Within r²SCAN+rVV10, Cu<sub>2</sub>TaS<sub>4</sub> (space group P-42m) is found to have a V/N of 21.3 Å^3/atom.

Ca<sub>2</sub>TiIr<sub>4</sub>Ge<sub>3</sub> (space group P-4m2) was studied in r2SCAN, where its shear modulus equals 55.2 GPa, its elastic modulus equals 147 GPa, its ν equals 0.33, its crystal density equals 10.2 g/cm3, its hydrostatic bulk modulus equals 146 GPa and its universal anisotropy equals 0.25.

Ag3Mn3VS8 (space group R-3m) was studied in r2SCAN, where its EFG V<sub>zz</sub> (Ag) equals -2.12 ×10²¹ V/m², its asymmetry parameter η of the Ag EFG tensor equals 0.15, its EFG V<sub>zz</sub> (Mn) equals -0.28 ×10²¹ V/m², its asymmetry parameter η of the Mn EFG tensor equals 0.63, its magnitude of C<sub>Q</sub>(Mn) equals 2.23 MHz and its highest NQR transition frequency for Mn equals 0.628 MHz.

Cu<sub>2</sub>CdSiS<sub>4</sub> (space group I-42m) was studied in r2SCAN, where its m*<sub>DOS</sub> (electrons) equals 0.22 m_0, its effective density of states in the conduction band at 300 K equals 2.6e+18 cm⁻³, its energy of the next conduction band above the lowest one equals 0.78 eV, its valence-band hole effective mass equals 1.2 m_0, its density of states effective mass of holes equals 2.2 m_0 and its 300 K effective density of valence-band states N<sub>V</sub> equals 8.2e+19 cm⁻³.

Within r²SCAN+rVV10, C<sub>6</sub>H<sub>4</sub>N<sub>2</sub>O<sub>6</sub> (space group P2<sub>1</sub>/c) is found to have a n(C 2p) per atom summed over filled states of 2.5, a centre of gravity of the occupied C 2p states with respect to the top of the valence band of -5.01 eV, a n(H 1s) per atom summed over filled states of 0.5, a centre of gravity of the occupied H 1s states with respect to the top of the valence band of -6.56 eV, a n(O 2p) per atom summed over filled states of 4.4 and a centre of gravity of the occupied O 2p states with respect to the top of the valence band of -3.87 eV.

Rb<sub>4</sub>Fe<sub>2</sub>S<sub>5</sub> (space group P-1) was studied in r²SCAN+rVV10, where its shear modulus equals 9.4 GPa, its elastic modulus equals 24.5 GPa, its ν equals 0.30, its crystal density equals 3.29 g/cm3, its hydrostatic bulk modulus equals 18.9 GPa and its universal anisotropy equals 2.7.

Within r²SCAN+U, Ba<sub>4</sub>FeRh<sub>2</sub>O<sub>9</sub> (space group P321) is found to have a shear modulus of 51.4 GPa, an elastic modulus of 134 GPa, a ν of 0.30, a crystal density of 6.56 g/cm3, a hydrostatic bulk modulus of 111 GPa and a universal anisotropy of 0.40.

Within r2SCAN, Cu<sub>3</sub>NbTe<sub>2</sub>S<sub>2</sub> (space group Cmm2) is found to have an elastic tensor component C<sub>44</sub> of 20.9 GPa, an elastic tensor component C<sub>55</sub> of 19.4 GPa and an elastic tensor component C<sub>66</sub> of 30.6 GPa.

Within r2SCAN, Mg<sub>2</sub>Zr<sub>7</sub> (space group P-31m) is found to have a n(Zr 4d) per atom summed over filled states of 3.2 and a band center ε_4d − E<sub>F</sub> of occupied Zr states of -1.34 eV.

KNiCoCl<sub>6</sub> (space group P312) was studied in r²SCAN+U+rVV10, where its calculated smallest direct gap equals 2.23 eV.

CoNiIr (space group C2/m) was studied in r2SCAN, where its nearest-neighbour Co–Co distance equals 2.54 Å, its minimum Co–Ir interatomic distance equals 2.56 Å and its minimum Co–Ni interatomic distance equals 2.57 Å.

Within r²SCAN+rVV10, the 119Sn Mössbauer spectrum of ZrSnSe3S (space group Pmn21) is found to have a tin isomer shift referenced to SnO<sub>2</sub> or CaSnO<sub>3</sub> of 1.34 mm/s, a quadrupole splitting ΔE<sub>Q</sub> of Sn of -0.26 mm/s, an EFG V<sub>zz</sub> (Sn) of 3.05 ×10²¹ V/m² and an asymmetry parameter η of the Sn EFG tensor of 0.28.

HoNa3Si2O7 (space group P6_3/m, hexagonal) was studied in r2SCAN, where its m*<sub>DOS</sub> (electrons) equals 0.52 m_0, its effective density of states in the conduction band at 300 K equals 9.3e+18 cm⁻³, its energy of the next conduction band above the lowest one equals 0.63 eV, its valence-band hole effective mass equals 24 m_0, its density of states effective mass of holes equals 22 m_0 and its 300 K effective density of valence-band states N<sub>V</sub> equals 2.5e+21 cm⁻³.

Within r²SCAN+rVV10, Cs<sub>2</sub>PbCl<sub>2</sub>F<sub>2</sub> (space group I4/mmm) is found to have a V/N of 28.9 Å^3/atom.

Within r²SCAN+rVV10, Sc<sub>2</sub>BiSb (space group P6<sub>3</sub>/mmc) is found to have a reflectance at 450 nm of 48 %, a reflectance at 550 nm of 48 %, a reflectance at 633 nm of 44 % and a reflectance at 650 nm of 44 %.

Tl2SiF6 (space group Fm-3m) was studied in r2SCAN, where its m*<sub>DOS</sub> (electrons) equals 1.3 m_0, its effective density of states in the conduction band at 300 K equals 3.7e+19 cm⁻³, its energy of the next conduction band above the lowest one equals 0.97 eV, its valence-band hole effective mass equals 1.4 m_0, its density of states effective mass of holes equals 4.2 m_0 and its 300 K effective density of valence-band states N<sub>V</sub> equals 2.2e+20 cm⁻³.